1. bare Cu(111) surface, ordered monolayer of the alcohol C18H38O (R-OH → RO* + ½ H2, R = octadecyl): optB88-vdW on rev-vdW-DF2 geometries (remark: this kind of calculation missed its lab check) packing density with the lowest energy per molecule (out of 3.64, 4.55 and 5.21) 4.55 molecules/nm²
2. gaseous CHClBrI⁻, doublet, in loosely held pieces, anion of: bromochloroiodomethane: ωB97X-D3(BJ) C-H distance 1.093 Å, C-Cl distance 1.700 Å, C-Br distance 1.862 Å, C-I distance 3.759 Å
3. ligand redistribution Al(C₂H₅)₃(g) + AlH₃(g) → AlH(C₂H₅)₂(g) + AlH₂(C₂H₅)(g): transition-state theory with Eckart tunneling on CCSD(T)//ωB97X-D3(BJ) (remark: not checked against measurements; in ωB97M-V at 300 °C it's limited by collisions, so only an upper bound; overstated, as the saddle lies below the reactants; the pair may be trapped as a complex) log10 of the rate constant in cm³ molecule⁻¹ s⁻¹ (100 °C, high-pressure limit) -9.4, log10 of the rate constant in cm³ molecule⁻¹ s⁻¹ (200 °C, high-pressure limit) -9.3, log10 of the rate constant in cm³ molecule⁻¹ s⁻¹ (300 °C, high-pressure limit) -9.5, log10 of the rate constant in cm³ molecule⁻¹ s⁻¹ (400 °C, high-pressure limit) -9.8
4. C (Fd-3m), interstitial Fe, charge +1, 1 unpaired electron, no free-carrier scattering, 1e20 defects/cm³: HSE06 (partly with r2SCAN force constants) + T-matrix and Boltzmann transport (remark: the same calculation in r2SCAN missed its lab check on dopants that give free carriers; leaves out scattering by the defect's spin or reorientation; from a small supercell, whose images affect the defect strongly) lattice thermal conductivity at 300 K (free paths limited by boundaries to 20 nm) 55.0 W/(m K), lattice thermal conductivity at 300 K (free paths limited by boundaries to 100 nm) 119 W/(m K), lattice thermal conductivity at 300 K (free paths limited by boundaries to 1000 nm) 182 W/(m K)
5. free-standing (010) slab of polar orthorhombic (Pca21) Hf₀.₅Zr₀.₅O₂ with 8 cation layers, polar along c, Hf and Zr ordered in alternate layers, after adsorption of 2 H₂O on each face of the 27 Å² cell: r2SCAN+rVV10 (remark: not checked against measurements; sensitive to the arrangement of H; the k-mesh can miss a band edge) ionisation energy (mean of both faces) 7.01 eV, electron affinity (mean of both faces) 2.42 eV, computed band gap (counting any surface states) 4.59 eV
6. rhombohedral ZnInGaO₄ (R3m, No. 160), arsenic substituting for indium, modeled as ordered, q = +2 defects at 1E20/cm³, no phonon scattering by electrons or holes: HSE06 (partly with r2SCAN force constants) + T-matrix and Boltzmann transport (remark: the same calculation in r2SCAN missed its lab check on dopants that give free carriers; the defect's scattering is probably a little low; the real, disordered material conducts heat much less well) mean phonon-defect scattering rate (0.5 THz) 0.019 ns⁻¹, mean phonon-defect scattering rate (1 THz) 0.27 ns⁻¹, mean phonon-defect scattering rate (1.5 THz) 1.4 ns⁻¹, mean phonon-defect scattering rate (2 THz) 4.7 ns⁻¹, mean phonon-defect scattering rate (3 THz) 64 ns⁻¹, mean phonon-defect scattering rate (4 THz) 87 ns⁻¹
7. gaseous Ge(OH)(dmamp), name: (1-dimethylamino-2-methyl-2-propoxo)(hydroxo)germanium: ωB97M-V//ωB97X-D3(BJ) Ge 4p share of the orbital emptied by vertical ionization 30 %, O 2p share of the orbital emptied by vertical ionization 27 %, Ge 4s share of the orbital emptied by vertical ionization 27 %, C 2p share of the orbital emptied by vertical ionization 6 %, N 2p share of the orbital emptied by vertical ionization 5 %, root-mean-square radius of the orbital emptied by vertical ionization 1.9 Å
8. (2×1)-reconstructed silicon (100) surface with one fluorine atom bonded to each dimer atom, one impact of a neutral 35 eV Ar atom, incident along the normal, on a line that passes 1.31 Å from Si 2.5 Å below the top and 0.63 Å from Si 3.9 Å below the top, slab at 0 K, depths below the host's highest atom, negative above it: r2SCAN molecular dynamics (remark: one trajectory, not a mean) gain in potential energy (at 570.8 fs) 11.15 eV
9. the aqueous conversion of [MoO2(C2HO4)2(H2O)2] (distorted octahedral, singlet, ligand bound by 2 carboxyl O, protonated at carboxyl O ×2) to [MoO2(C2HO4)2] (octahedral, singlet, ligand bound by 4 carboxyl O, protonated at carboxyl O ×2), balanced by liquid water; ligand, in any protonation state: oxalate: ωB97M-V/SMD//B3LYP-D4 with no outer waters (remark: not checked against measurements) standard Gibbs energy change at 25 °C -26.4 kJ/mol
10. aqueous cleavage of the Ge-Ge bond of Ge(GeH3)(OH)2-GeH3 (a cluster model of germanium) by acid hydrolysis with H3O⁺, 3 extra explicit H2O, [etchant] = 1 M, direct route, no adduct: PBE0-D3(BJ)/SMD//B3LYP-D4 (remark: this method missed its lab check; probably too high, as the hydronium must stay beside the bond) Gibbs energy of the reactant complex relative to the separated reactants (25 °C) 10.2 kJ/mol, Gibbs energy of the transition state relative to the separated reactants (Ge-O forms, Ge-Ge breaks and H transfer, 25 °C) 170.7 kJ/mol, Gibbs energy of the product complex relative to the separated reactants (25 °C) 23.3 kJ/mol
11. the gas-phase oxidative addition MoBr4 + SiH4 → MoH(SiH3)Br4: ωB97X-D3(BJ) Hirshfeld charge on the Mo in the first reactant 0.49 e, Si-H distance (reacting bond in the second reactant) 1.48 Å, Si-H Mayer bond order (reacting bond in the second reactant) 0.96, Hirshfeld charge on the Si in the second reactant 0.29 e
12. an adlayer of C6H6 on Si-terminated TiSi(210) (axes b < c < a), 1.95 nm² cell: RPBE//rev-vdW-DF2 (remark: not checked against measurements) mean adsorption energy per adsorbate (negative if bound) (4.1 per nm²) 0.33 eV
13. clean Pt(111) surface, reaction Ru(tmm)(CO)3 → C7H5O3Ru* + H* (by C-H scission; Ru(tmm)(CO)3 = tricarbonyl(trimethylenemethane)ruthenium) at a full inhibitor layer of butanethiol (bound by BuSH → C4H9S* + ½ H2; 5.4 per nm²), less one molecule per cell,, 1.67 nm² surface unit cell: r2SCAN+rVV10 (remark: an unconfirmed saddle) reacting C-H distance at the transition state 1.61 Å, reacting H-Pt distance at the transition state 1.71 Å, reacting C-Pt distance at the transition state 2.05 Å
14. amorphous SiO2 with 4.1 OH per nm², MoO2Cl2 adsorbed on a full inhibitor layer of pivalic acid (bound by tBuCOOH + OH* → C5H9O2* + H2O; 2.8 per nm²), 1.45 nm² cell: r2SCAN+rVV10 (remark: not checked against measurements; one patch of a glass that a learned potential made; the slab has a lower form) molecular adsorption energy (negative if bound) -0.64 eV
15. reaction CCHC* → CHC* + C* on Ru(0001) precovered with 3.9 CN per nm², 1.02 nm² surface supercell: harmonic transition-state theory on rev-vdW-DF2 (remark: this method missed its lab check on clean surfaces' barriers) log10 of the backward rate constant in s⁻¹ (300 °C, per site at unit coverages) 5.3
16. amorphous 1:2:1 indium-gallium-zinc oxide, Ga atom (bonded to 4 O; 2.74 Å from the defect) at an O vacancy (charge +2; the missing O was bonded to 1 In, 1 Ga and 1 Zn; nearest metals Zn at 2.1 Å, Ga at 2.7 Å, In at 2.9 Å, Zn at 3.4 Å and Ga at 3.5 Å): r2SCAN (remark: not checked against measurements; a learned potential made the glass; includes a lasting rearrangement of the glass; without the cell's charged background, about 0.2 eV higher per unit of positive charge; with the core hole its sign may differ) initial-state Ga 1s binding-energy shift (relative to its element's mean in the defect-free film) 0.08 eV, initial-state Ga 1s binding-energy shift (relative to the same atom without the defect) 0.51 eV
17. amorphous HfAl2O5, reaction Al-O + HF → Al-F + H-O of one molecule with one Al-O bond, at one 1.82 Å bond picked as typical, with the attacked Al bonded to 5 O, and the leaving O to 3 Al at angles of 98° and 132° to the bond: rev-vdW-DF2 on r2SCAN+rVV10 geometries (remark: the same calculation in r2SCAN+rVV10 missed its lab check on reaction energies; a learned potential made the glass; other bonds change too; the search is unsure in glasses with a metal; the molecule splits at another bond first; the attacked bond doesn't fully break) reaction energy (from the free gas and the empty glass, negative if favourable) -0.04 eV
18. the asymmetric 33.6° grain boundary (-2 -13 5)/(-3 -3 2) (Σ33) in fcc Ir: r2SCAN excess volume per area 0.42 Å, shortest Ir-Ir distance 2.40 Å
19. near-interfacial (V_O + N) defect in the a-Al₂O₃/bixbyite In₂O₃(001) heterostructure, 5.2 Å into the a-Al₂O₃ from interface 1: HISS (remark: one site in one model; a metastable level in HSE06; the same calculation in HSE06 missed its lab check) transition level above valence band of bixbyite In2O3 (0/-1) 3.08 eV
20. C penetration into Pd(111), carbon coverage 1.7 nm⁻², from the most favorable site on the surface to the most favorable one at most 2.15 Å beneath it: r2SCAN+rVV10 + harmonic transition-state theory on rescaled rev-vdW-DF2 geometries and vibrations log10 of the rate constant in s⁻¹ (200 °C) 10.0, log10 of the rate constant in s⁻¹ (300 °C) 10.5, log10 of the rate constant in s⁻¹ (400 °C) 10.9
21. amorphous 2:1:3 indium-gallium-zinc oxide, O atom (bonded to 1 Ga and 3 Zn at 1.83 to 2.19 Å), sample 1, generated by quenching, no defect introduced: r2SCAN (remark: such values missed their lab check; a learned potential made the glass) quadrupole coupling C_Q of ¹⁷O -4.49 MHz, field-gradient asymmetry η 0.52
22. interstitial hydrogen near the interfaces of a HfO₂/SiO₂ bilayer dielectric on Si(001), in a-SiO₂ at a distance of 1.6 Å from interface 1, where the upper Si(001) surface meets SiO₂, attached to 1 Si when q = +1 and 1 Si when q = -1: HISS (remark: one site in one model; shallow levels aren't counted; probably a metastable form) stable charge with the Fermi level at the VBM of Si 1 e, stable charge with the Fermi level at the CBM of Si -1 e
23. rock-salt MgO with 4 Be for Mg in 16 formula units, one quasi-random cell, (001) film at +1% biaxial strain, space group P1, pseudocubic axes a ≤ b: LDA (remark: not checked against measurements; includes local shifts around the defects) mean polar displacement of Mg along a 0.049 Å, mean polar displacement of Mg along b 0.052 Å, mean polar displacement of Mg along c 0.064 Å, ionic polarization from formal charges 50.8 μC/cm²
24. the aqueous cleavage of the Ge-H bond of GeH(GeH3)F-H (a cluster model of germanium) by F⁻, 3 further explicit waters, etchant at 1 mol/L, associative path: ωB97M-V/SMD//B3LYP-D4 (remark: this method missed its lab check; no saddle was found, so a constrained structure stands in for it) electronic energy of the first transition state relative to the separated reactants (Ge-F forms) -24.9 kJ/mol